First-principles data

V_O near the orthorhombic HfO2(100)/amorphous SiO2 interface (within a-SiO2, 4.4 Å beyond interface 1, first shell of 2 Si) was studied in HSE06 (remark: one site in one model), where its net spin polarization N↑ − N↓ in charge state +1 equals 1 Bohr magnetons, its shortest Si···Si separation across the vacancy, charge state +1 equals 4.68 Å and its largest atomic Hirshfeld spin population, on Si, charge state +1 equals 0.63 Bohr magnetons. Within HSE06, Be incorporated on the Ga sublattice next to an interstitial Li atom in monoclinic gallium oxide (charge +1, spin 1/2, on the Ga site with 4 O at a mean 1.84 Å, about Cs symmetry, nucleus: Ga with 4 O at 1.82 to 1.89 Å, 4.25 Å from the atom with the most spin, mean of 2 alike) (remark: the isotropic part lacks core polarization) is found to have a gallium-69 contact hyperfine constant of -6.14 MHz and an anisotropic part (A∥ − a_iso)/2 of the ⁶⁹Ga hyperfine interaction of 1.04 MHz. Within r²SCAN+rVV10 on rescaled rev-vdW-DF2 geometries, In_Ti defect at a depth of 0.6 Å in Si/Ti-terminated C54-TiSi2(131) (indium atom shifts off its nominal site on relaxing, crystal axes a < b < c) (remark: the same calculation in rev-vdW-DF2 missed its lab check on pure metals) is found to have a substitution energy of In for Ti (In referenced to gas-phase InH3 minus 3/2 H2, Ti to solid Ti) of 0.37 eV and a ΔE_seg (this site minus the equivalent site at 4.6 Å depth) of -1.50 eV. The reaction Si-Si + H2S → Si-SH + H-Si of one molecule with one Si-Si bond in silicon (amorphous, hydrogenated, 10 at.% H, cell formula H12Si108) (typical single bond, r = 2.29 Å, attacked Si (1 H, 3 Si), leaving Si (4 Si, at 103°, 113° and 123° to the bond)) was studied in r²SCAN+rVV10 (remark: a learned potential made the glass; some cells of the glass have a lower form), where its ZPVE contribution to the reactant-complex energy (w.r.t. the infinitely separated molecule and glass) equals 0.07 eV. I adsorbed at the Si termination of IrSi(011) (b < a < c axis convention) in the presence of 4.4 pre-adsorbed PF3 per nm² (slab area 1.57 × 10⁻¹⁴ cm² per cell) was studied in RPBE//rev-vdW-DF2 (remark: the same calculation in rev-vdW-DF2 missed its lab check on clean surfaces), where its binding energy to the surface (negative if bound) equals -1.27 eV and its shift in adsorption energy vs. the clean surface (positive if weaker) equals 0.87 eV. The recoil ejection of F from the surface of initially bare Al(110), then modified (added F: 4.4 per nm²) (kick along the outward normal to the F atom, which has 1 F-Al bond to the surface and is outermost, 0.90 nm² cell at 0 K) was studied in r2SCAN, where its F–Al distance (bond to the surface, before recoil) equals 1.64 Å, its QTAIM charge of the kicked F atom prior to the kick equals -0.84 e and its average QTAIM charge of the Al atoms directly bonded to it before the impulse equals 2.51 e. Within r²SCAN+rVV10//rev-vdW-DF2, the surface reaction Ir(acac)2(ads) + H(ads) → Ir(acac)(ads) + Hacac(ads) on Ir(211) (Hacac: acetylacetone (enol), acac: acetylacetonate) (remark: the same calculation in rev-vdW-DF2 missed its lab check; the saddle is only one stage's, and another may be higher; the barrier may be far too high, as the path may not begin at the reactant's lowest pose; DFT didn't follow the whole path) is found to have an energy barrier measured from the isolated adsorbed reactants of 1.72 eV. Within r2SCAN, F trapped at a vacancy of Zr in ZrC in Fm-3m (F next to 5 Zr and 2 C, host C displaced off the lattice sites) (remark: not checked against measurements; the lone vacancy reconstructs, with host C displaced off the lattice sites) is found to have an interstitial F–vacancy binding energy without zero-point correction (positive = attractive) of 4.56 eV and an interstitial F–vacancy binding energy including zero-point energy (positive = attractive) of 4.57 eV. the water-solvated [Mo(C2O4)(OH)2(H2O)2] complex (distorted octahedral, triplet, ligand bound by 2 carboxyl O; ligand, in any protonation state: oxalate) was studied in ωB97M-V/SMD//B3LYP-D4 with no outer waters, where its Mo partial atomic charge (IAO) equals 1.72 e, its q_IAO(oxalate) equals -1.32 e, its IAO group charge averaged over the water ligands equals 0.18 e, its mean partial charge per coordinated hydroxide in the intrinsic atomic orbital basis equals -0.38 e, its q_IAO(most positive H) equals 0.448 e and its unpaired spin population on the Mo atom equals 1.88. Within LAK ΔSCF on r²SCAN geometries, an O atom (neighbours Ga at 1.86 Å (which has 4 O), Zn at 1.97 Å (5 O), Zn at 2.03 Å (4 O), Zn at 2.07 Å (4 O)) in amorphous 1:3:6 indium-gallium-zinc oxide (non-defective cell, melt-quench realization 6) (remark: not checked against measurements; a learned potential made the glass) is found to have an O 1s XPS binding energy shift vs. the mean over O atoms in the defect-free film of -0.01 eV. Within r²SCAN+rVV10, a surface O atom (bonded to 2 In, and to Mo of the adsorbate; 0.3 Å above the adsorbate-free surface's top heavy atom) beside intact adsorbed MoF6 on (111)-oriented bixbyite In2O3 with a bare surface (adsorbed at an areal density of 0.56/nm²) (remark: partly dissociated, with a bond stretched by over 18%; at best metastable, as a reacted form is lower; a bond of the surface opens) is found to have a min. O-In bond distance of 2.32 Å, a d_max(O–In) of 2.41 Å and an O–Mo bond length to the adsorbate of 1.82 Å. N on a lattice site next to Pt on a lattice site in diamond cubic silicon in No. 227 (total magnetic moment 0 μB for q = +1 and 1 μB for q = 0) was studied in DD-r²SCAN (remark: one charge is never the lowest (negative U); from an extrapolated curve; such barriers missed their lab check, and real ones can be far lower), where its E_b,n (classical, CC diagram, q = +1 before capture) equals 0.64 eV and its hole capture barrier E_b (classical, CCD, initial charge state q = 0) equals 0.35 eV. Within r²SCAN on r²SCAN+rVV10 geometries, an O atom (in C6O5W; bonded to C; 5.2 Å above the adsorbate-free surface's top heavy atom) of reacted W(CO)6 (split into C6O5W (on Ga and N) and O (on Ga)) on bare GaN(10-10) (coverage 1.01 per nm²) (remark: other products may be lower; less sure, as electrons probably drifted into a level that the hole pulls down) is found to have a Bader charge of O with the core hole (hole charge included) of -0.67 e and an adsorbate Bader electron gain in the core-hole state (overstates charge transfer) of 0.39. an isolated AlN(0001) slab of 7 cation planes built from the P6_3mc wurtzite phase (p(2×2), +P face capped with 3 OH⁻ and −P face with 3 H⁺, 1 La on Al sites per 33 Å², dopants in the top cation layer of the +P face) was studied in r²SCAN+rVV10 (remark: not checked against measurements; includes a lasting rearrangement of the host), where its solution energy (taking up rock-salt LaN and giving off wurtzite AlN) equals -1.748 eV per La. Within r²SCAN+rVV10, an Al atom (in CH4AlO; bonded to O and C, and to 2 O of the surface) of the adsorbed product of the step O-AlMe2* + H2O → O-AlMe(OH)* + CH4 (earlier: AlMe3 monomer binds at O-H and loses Me as CH4) on hexagonal La2O3(0001) hydroxylated to 10.0 OH groups/nm² (adsorbed at an areal density of 0.83/nm²) (remark: one of several forms of this termination; the surface is metastable, as it has a lower form; the product may have lower forms) is found to have a bond distance R(Al–O) of 1.79 Å, a bond distance R(Al–C) of 1.97 Å, a shortest adsorbate–surface Al–O distance of 1.76 Å, a distance from Al to the farthest surface O atom bonded to it of 1.80 Å and a z − z(top heavy atom of the adsorbate-free surface) of 0.8 Å. An O atom (in C5H7O2, which has no bond to the surface; bonded to C; accepting 3 H bonds from N; one of 2 alike) of reacted acetylacetone (enol) (split into C5H7O2 (with no bond to the surface) and H (on N)) on β-Si3N4(10-10) surface with 4.5 NH2 and 4.5 NH groups per nm² (adsorbed at an areal density of 0.76/nm²) was studied in HSE06 ΔSCF on r²SCAN+rVV10 geometries (remark: its lab check passed, but had no case like this; other products may be lower), where its O 1s core-level binding energy (CLBE, from the surface's pre-adsorption vacuum level, aligned to one measured peak) equals 534.78 eV. Within HISS, Ir incorporated on the Ga sublattice in zinc-blende gallium arsenide in No. 216 (total magnetic moment 0 μB for q = +2 and 1 μB for q = +1) (remark: such values missed their lab check) is found to have a PL band width W(0 K) for electron capture by the +2 state of 0.13 eV. Within HSE06 on r²SCAN geometries, an O atom (bonded to 1 In, 1 Ga and 1 Zn; 2.87 Å from the defect) at interstitial H (charge -1; as H on metal; nearest metals Zn at 1.7 Å, Ga at 1.9 Å, Zn at 2.4 Å, Ga at 2.5 Å and In at 3.4 Å) in amorphous 1:2:1 indium-gallium-zinc oxide (remark: such values missed their lab check; a learned potential made the glass; usually not the lowest form at this charge) is found to have a ¹⁷O quadrupolar coupling constant C_Q of 3.95 MHz. Within r²SCAN+rVV10 with HSE06 band edges, Rh incorporated on the Al sublattice in ordered AlSb0.75As0.25 in No. 215 (chemically ordered alloy) (remark: a further charge may be stable) is found to have a lowest stable charge state of -1 e. a self-supporting (101)-cut sheet of tetragonal anatase (I41/amd) TiO2 made up of 6 layers of cations (2×1 cell, bare faces, 1 beryllium in place of titanium and 1 oxygen vacancy per 39 Å² cell, dopants in the first cation layer from the surface) was studied in one-shot HSE06 on r²SCAN+rVV10 orbitals and geometries (remark: not checked against measurements), where its solution energy (taking up wurtzite BeO and giving off rutile TiO2) equals 1.381 eV per Be. Within ωB97M-V//r²SCAN+rVV10, the reaction AsH2* → AsH* + H* (decomposition of an adsorbed fragment; the group's H moves to a surface P atom that is three or more bonds from its site) at two bonded surface atoms (In-AsH2 and P-H) on otherwise clean InP(110) surface (slab model with a 1.47 nm² lateral cell) (remark: r2SCAN+rVV10 missed its lab check on barriers) is found to have an activation energy barrier (E_a) of 1.68 eV and a reverse activation energy of 0.92 eV. gaseous Ga(O2CH)2 (name: bis(formato)gallium) was studied in binary-encounter-Bethe (BEB) theory on G0W0 levels//ωB97X-D3(BJ) (remark: not checked against measurements), where its total ionization cross section at an incident electron energy of 10 eV equals 0.101 Å², its total ionization cross section at an incident electron energy of 12 eV equals 0.276 Å², its total ionization cross section at an incident electron energy of 15 eV equals 1.27 Å², its total ionization cross section at an incident electron energy of 20 eV equals 3.52 Å², its total ionization cross section at an incident electron energy of 30 eV equals 7.38 Å² and its total ionization cross section at an incident electron energy of 50 eV equals 11.3 Å². Within optB88-vdW//rev-vdW-DF2, the reaction CH4* → CH3* + H* on Si-terminated tetragonal MoSi2(112) precovered with 6.5 CH3 per nm² (1.24 nm² cell) (remark: the same calculation in rev-vdW-DF2 missed its lab check on clean surfaces' barriers; the layer has a lower arrangement that the search missed; the surface itself rearranges; may include a further rebuilding of the surface) is found to have an apparent activation energy relative to the gas-phase reactant of 1.93 eV and a change in transition-state energy from the clean surface, with both energies relative to the gas of 0.56 eV. F on O's site next to a vacancy of O in alpha-quartz GeO2 in P3121 (charge 0, spin 1/2, about C1 symmetry, nucleus: O with 2 Ge at 1.73 to 1.79 Å, 1.79 Å from the atom with the most spin) was studied in HSE06 (remark: this charge is never the stable one), where its ¹⁷O A_iso equals -60.2 MHz, its A_dip(¹⁷O) (A∥ = A_iso + 2A_dip) equals -8.73 MHz, its nuclear quadrupole coupling constant of ¹⁷O equals -7.77 MHz, its EFG asymmetry parameter η equals 0.46, its atomic spin population (Voronoi partitioning) equals 0.055 electrons and its N_s↑ − N_s↓ in the atom's PAW sphere equals 0.007 electrons. Within RPBE//rev-vdW-DF2, the reaction Mo(CO)6* → Mo(CO)5* + CO* on Mo(321) is found to have an activation energy (E_a) relative to the adsorbed reactant state of 0.01 eV and an apparent activation energy relative to the gas-phase reactant of -2.39 eV. O_i at the 90° Sb-core Shockley partial in gallium antimonide in No. 216 (Burgers vector 1/6⟨112⟩, line along ⟨110⟩, glide plane (111), core structure: glide set, with the double-period reconstruction, one defect per 17.3 Å of line) was studied in HSE06 on r²SCAN geometries (remark: not checked against measurements; an electronic state is unsure), where its equilibrium charge state q at the dislocation core for E_F = E_VBM + E_g/2 equals 0.00 e, its most stable charge state in the bulk with the Fermi level at mid-gap equals 0.00 e and its core-site defect level (0/-2) above bulk E_v equals 0.48 eV. Within HSE06 at r²SCAN's lattice, Si incorporated on the B sublattice next to a B vacancy in c-boron nitride (charge +1, Cs symmetry, atom: the defect's Si, with 4 N as neighbours) (remark: the ground state's spin is unsure) is found to have an Einstein wavenumber ν̃_E in the stiffest direction with the remaining atoms held fixed of 709 1/cm. A C atom (bonded to O and Co, and to O of the surface) of intact adsorbed CoCp(CO)2 on bare m-HfO2(-111) surface (adsorbed at an areal density of 0.76/nm²) was studied in r²SCAN ΔSCF on r²SCAN+rVV10 geometries (remark: not checked against measurements; less sure, as electrons probably drifted into a level that the hole pulls down), where its core-level C 1s binding-energy shift (relative to C bonded to O and Co in gaseous CoCp(CO)2) equals -0.71 eV and its final-state (screening) part of the C 1s shift (relative to C bonded to O and Co in gaseous CoCp(CO)2) equals -1.65 eV. TiI4 on Ti-precovered (19.0 nm⁻²) Al-terminated γ-TiAl(110) (slab area 1.37 × 10⁻¹⁴ cm² per cell) was studied in rev-vdW-DF2 (remark: the surface itself rearranges; the layer rearranges into a lower form than its reference; an adsorbed state may be short-lived; it may split as it lands), where its ΔΦ (after minus before adsorption) equals 0.08 eV and its maximum harmonic vibrational wavenumber of the adsorbate equals 186 1/cm. Within LAK on r²SCAN geometries, an O atom (bonded to 3 Ga; 2.76 Å from the defect) at interstitial H (charge -1; as H on metal; nearest metals Ga at 1.8 Å, In at 2.0 Å, In at 2.1 Å, Ga at 3.0 Å and Ga at 3.6 Å) in amorphous In-Ga oxide (In:Ga = 1:2) (remark: such values missed their lab check; a learned potential made the glass; usually not the lowest form at this charge) is found to have a ¹⁷O quadrupolar coupling constant C_Q of 5.62 MHz. gaseous MnH(CO)2 (name: dicarbonylhydridomanganese) was studied in G0W0@ωB97X-D3(BJ)//ωB97X-D3(BJ) (remark: not checked against measurements; a ground state's spin is unsure), where its binding energy of occupied level 1 counted down from the HOMO, degenerate levels counted once equals 6.8 eV, its binding energy of occupied level 2 counted down from the HOMO, degenerate levels counted once equals 8.7 eV, its binding energy of occupied level 3 counted down from the HOMO, degenerate levels counted once equals 9.4 eV, its binding energy of occupied level 4 counted down from the HOMO, degenerate levels counted once equals 9.6 eV, its binding energy of occupied level 5 counted down from the HOMO, degenerate levels counted once equals 10.8 eV and its binding energy of occupied level 6 counted down from the HOMO, degenerate levels counted once equals 11.2 eV. Within r²SCAN+rVV10//rev-vdW-DF2, solid Fe(C16H21N) (C16H21N has SMILES CCCCN(Cc1ccc[cH-]1)C[c-]1cccc1) (P21/c phase, molecular solid, 4 formula units in each primitive cell) (remark: the same calculation in rev-vdW-DF2 missed its lab check on differences between like compounds) is found to have a magnitude of the static lattice energy (vibrations neglected) of 119.5 kJ mol⁻¹ and a ΔH_subl at 298 K (est., static energy less 2RT) of 114.6 kJ mol⁻¹.